[DFT-r2SCAN] TlThF5 (No. 14): non-SOC r2SCAN band gap = 5.19 eV